Simulation summary

According to r²SCAN, Y substituting for Te (Y_Te) in γ-tellurium dioxide (substitution level 1/8) has a calculated max. energy gap near EF of 3.381 eV and a calculated energy gap between occupied and unoccupied states of 0.000 eV. In experiments on undoped TeO2 (amorphous), the optical gap is 3.79 eV (bulk glass).
According to HISS, the neutral Mg vacancy (V_Mg) in MgIn2HfO6 in R3, rhombohedral (supercell size: 40 atoms) has a calculated max. energy gap near EF of 3.277 eV, a calculated energy gap between occupied and unoccupied states of 0.273 eV, a total magnetic moment per cell of 2 μ_B and a largest local magnetic moment (spin contribution) of 0.436 μ_B.
At the HSE06+D3(BJ) level, CdAt2 in R-3m, rhombohedral shows a calculated max. energy gap near EF of 2.137 eV and a calculated energy gap between occupied and unoccupied states of 2.137 eV.
According to LDA, Ge substituting for Al in AgCd2AlS4 in I-42m (1 in 4) has a calculated max. energy gap near EF of 0.783 eV and a calculated energy gap between occupied and unoccupied states of 0.000 eV.
At the r²SCAN level, neutral O at an interstitial site (O_i) in LiYS2 in I41/amd, tetragonal (supercell size: 32 atoms) shows a calculated max. energy gap near EF of 2.486 eV and a calculated energy gap between occupied and unoccupied states of 2.486 eV.
At the PBEsol level, Nb substituting for Te (Nb_Te) in Li2MnTeO6 in R3, rhombohedral (substitution level 1/4) shows a calculated max. energy gap near EF of 0.693 eV and a calculated energy gap between occupied and unoccupied states of 0.000 eV.
At the optB88-vdW level, Fr2TlTaO4 in Imm2 shows a calculated max. energy gap near EF of 3.582 eV and a calculated energy gap between occupied and unoccupied states of 3.582 eV.
According to HSE06, neutral antisite Sb on the As sublattice (Sb_As) (site 2 of 2) in Ga6PAs2Sb3 in Cm, monoclinic (supercell size: 36 atoms) has a calculated max. energy gap near EF of 0.632 eV and a calculated energy gap between occupied and unoccupied states of 0.632 eV.